Simulation summary

Task: estimate the HSE06 result for a N_O-F_O pair in rhombohedral lanthanum aluminate in No. 167 (most stable configuration of each charge state) (remark: rough, as the host's stress is far from linear; the supercell may bias an open shell's anisotropy; it may have changed its form; not checked against measurements).
Answer: strain-induced shift in formation energy under -2% in-plane biaxial strain on (001), q = +1, EF = E_VBM 161 meV

Task: estimate the HSE06 result for Ga on Ge's site next to Si on Ge's site in rutile GeO2 in P42/mnm (in its lowest form at each charge) (remark: the supercell may bias an open shell's anisotropy; a charge isn't stable at this strain; not checked against measurements).
Answer: strain-induced shift in formation energy under -2% in-plane biaxial strain on (001), q = +1, EF = E_VBM 24 meV

Task: estimate the HSE06 result for a Sc_Si-F_C pair in 4H-silicon carbide in No. 186 (most stable configuration of each charge state) (remark: a charge isn't stable at this strain; not checked against measurements).
Answer: strain-induced shift in formation energy under -2% in-plane biaxial strain on (001), q = +1, EF = E_VBM 643 meV

Q: What does HSE06 give for the point defect Ag_Zn in wurtzite zinc oxide (most stable configuration of each charge state) (remark: a doubtful electronic state; it may have changed its form; not checked against measurements)?
A: The ΔE_form (-2% biaxial strain, (001) plane, q = 0) is 76 meV and the E_form(ε = +1%) − E_form(ε = 0), uniaxial σ ∥ [100], q = 0, lowest-energy orientation is -60 meV.

Q: What does HSE06 give for a Mg_Al-Ge_Al pair in α-alumina in No. 167 (most stable configuration of each charge state) (remark: the supercell may bias an open shell's anisotropy; it may have changed its form; not checked against measurements)?
A: The strain-induced shift in formation energy under -2% in-plane biaxial strain on (001), q = +1, EF = E_VBM is 309 meV.